Crystal  Space group  Functional  Result
La<sub>3</sub>Pd<sub>3</sub>Zn  Cmcm  r2SCAN  interband contribution to ε<sub>2</sub> at 0.5 eV 71; interband contribution to ε<sub>2</sub> at 0.75 eV 54; interband contribution to ε<sub>2</sub> at 1 eV 45; interband contribution to ε<sub>2</sub> at 1.25 eV 34; interband contribution to ε<sub>2</sub> at 1.5 eV 24; interband contribution to ε<sub>2</sub> at 2 eV 14
NiNb2O6  P1  r2SCAN+U shifted to the HSE06 gap  refractive index (589 nm, 24° from c) 2.20; refractive index at 589 nm in a direction 55° from the b axis 2.47; refractive index for 589 nm light polarised at an angle of 51° to the a-axis 2.52
Ca3SnN  Pm-3m  r2SCAN  bulk modulus B 58 GPa
Rb<sub>3</sub>PaU<sub>2</sub>O<sub>9</sub>  P-3m1  r2SCAN  number of electrons in occupied 4p states per Rb atom 5.9; centre of gravity of the occupied Rb 4p states with respect to the top of the valence band -10.53 eV; number of electrons in occupied 6d states per Pa atom 1.7; centre of gravity of the occupied Pa 6d states with respect to the top of the valence band -4.37 eV; number of electrons in occupied 5f states per Pa atom 1.5; centre of gravity of the occupied Pa 5f states with respect to the top of the valence band -3.25 eV
half-Heusler ZrRuTe  -  r2SCAN  energy spacing of the two uppermost valence bands 0.00 eV
YRh<sub>2</sub>Sb<sub>2</sub>  P4/nmm  r2SCAN  bandwidth of hyperbolic dispersion 0.00 eV; ⟨ε<sub>2</sub>^inter⟩ (800–2500 nm) 27
VNiPt  Imm2  r2SCAN  number of electrons in occupied 3d states per V atom 3.9; DOS-weighted average of E − E<sub>F</sub> over occupied V 3d states -2.17 eV; number of electrons in occupied 3d states per Ni atom 8.8; DOS-weighted average of E − E<sub>F</sub> over occupied Ni 3d states -1.86 eV; number of electrons in occupied 5d states per Pt atom 8.9; DOS-weighted average of E − E<sub>F</sub> over occupied Pt 5d states -4.35 eV
RbBa<sub>2</sub>ReO<sub>6</sub>  P2<sub>1</sub>/c  HSE06  calculated direct band gap 3.62 eV; calculated E<sub>g</sub> (with SOC) 3.39 eV; calculated lowest direct bandgap including spin-orbit interaction 3.54 eV
YNi<sub>4</sub>Au  F-43m  r2SCAN  Y-site V<sub>zz</sub> 0.00 ×10²¹ V/m²; Ni-site V<sub>zz</sub> 0.31 ×10²¹ V/m²; EFG asymmetry parameter η at the Ni site 0.00; absolute value of the nuclear quadrupole coupling constant of nickel 1.22 MHz; highest NQR transition frequency for Ni 0.611 MHz; Au-site V<sub>zz</sub> 0.00 ×10²¹ V/m²
Zr<sub>2</sub>NiBi  P2<sub>1</sub>/m  r2SCAN  Fermi-level DOS including spin-orbit effects 0.67 per eV per atom
SiAsSe  Pnna  r2SCAN+rVV10  bulk modulus B 30 GPa
SrCaAuAs  F-43m  r2SCAN+rVV10 shifted to the HSE06 gap  refractive index in the long-wavelength limit 4.86; ε<sub>inf</sub> 23.6; real part of the complex refractive index at 589 nm 3.60; direct-transition absorption onset at α = 1 × 10⁴ cm⁻¹ 0.89 eV; calculated E<sub>onset</sub> − E<sub>g</sub> 0.24 eV; direct-transition absorption onset at α = 10 × 10⁴ cm⁻¹ 1.05 eV